DFT results

We ran DFT-r2SCAN on Li7FeN4 in P21/m and found that its E_form is -0.52 eV/atom. We ran DFT-r2SCAN on Y3C2 in R-3c and found that its E_form is -0.34 eV/atom. When ScRuPdSn in F-43m is calculated with DFT-r2SCAN, the E_form is -0.65 eV/atom. When Pt5AuZn4 in P4/mmm is calculated with DFT-r2SCAN, the E_form is -0.50 eV/atom. When Ni14ZnIn in Amm2 is calculated with DFT-r2SCAN, the E_form is 0.03 eV/atom. We ran DFT-r2SCAN on Tl2CuRhF6 in Fm-3m and found that its E_form is -1.80 eV/atom. When ordered NiSb0.5As1.5 in Pm is calculated with DFT-r2SCAN, the E_form is -0.23 eV/atom. We ran r2SCAN+rVV10 on Sr3LaSb3 in Cc and found that its E_form is -1.36 eV/atom. We ran DFT-r2SCAN on Y4Co2Zn3 in P2/m and found that its E_form is -0.24 eV/atom. We ran r2SCAN+rVV10 on Ca5Ga2Sb6 in Pbam and found that its E_form is -0.92 eV/atom. We ran DFT-r2SCAN on NbVPt14 in P4/mmm and found that its E_form is -0.35 eV/atom. We ran DFT-r2SCAN on Y5Pd4In in P4/mmm and found that its E_form is -0.83 eV/atom. We ran DFT-r2SCAN on Y2Pd3Ga4Al in P-4m2 and found that its E_form is -0.80 eV/atom. We ran DFT-r2SCAN on SrLaNi2Sb2 in P-3m1 and found that its E_form is -0.86 eV/atom. We ran r2SCAN+U on K2ScCrO4 in P2/m and found that its E_form is -2.60 eV/atom. When K3EuV2O8 in P21/m is calculated with DFT-r2SCAN, the E_form is -2.68 eV/atom. We ran DFT-r2SCAN on Zr6RhS2 in Pnnm and found that its E_form is -1.04 eV/atom. We ran DFT-r2SCAN on Y2Ni3Ru in R-3m and found that its E_form is -0.34 eV/atom. When Cs3Nb2I9 in P63/mmc is calculated with r2SCAN+rVV10, the E_form is -1.15 eV/atom. When CoIr2Pt in P4mm is calculated with DFT-r2SCAN, the E_form is 0.02 eV/atom. When Ti12CuZn3 in P4/mmm is calculated with DFT-r2SCAN, the E_form is -0.07 eV/atom. We ran r2SCAN+rVV10 on CaMo6Te8 in R-3 and found that its E_form is -0.47 eV/atom. When Ca5Pt3 in I4/mcm is calculated with DFT-r2SCAN, the E_form is -0.87 eV/atom. We ran DFT-r2SCAN on Ga2Al in P4/mmm and found that its E_form is 0.07 eV/atom.